{"compound": "monoclinic-phase HfO2(-111) without adsorbates", "system": "recoil ejection of Hf from the surface, kick 50° from the outward normal at a random open azimuth to the Hf atom with 6 Hf-O bonds to the surface, 0.91 Å below the highest atom, 1.31 nm² cell at 0 K", "method": "r²SCAN molecular dynamics", "remark": "not checked against measurements", "residual outward E_trans of escaped HfO2 (est., E_recoil = 37.87 eV) [eV]": 2.78, "residual outward E_trans of escaped HfO2 (est., E_recoil = 41.9 eV) [eV]": 4.96, "residual outward E_trans of escaped HfO2 (est., E_recoil = 54.09 eV) [eV]": 11.41}